Calculated properties

formula, case, functional, remark, r(Al_attacked–N_leaving) [Å], d(Al–Br) between the attacked atom and the Br from the molecule [Å], Br(molecule)–H(transferred) distance [Å], interatomic distance between the departing N and the migrating H [Å]
amorphous AlN, "reaction Al-N + HBr → Al-Br + H-N of one molecule with one Al-N bond, at one 2.06 Å bond picked as typical, with the attacked Al bonded to 4 N, and the leaving N to 5 Al at angles of 90°, 96°, 110° and 154° to the bond, in the product", r2SCAN+rVV10, a learned potential made the glass; other bonds change too; the molecule falls apart with no barrier; the attacked bond doesn't fully break, 2.04, 2.95, 2.11, 1.03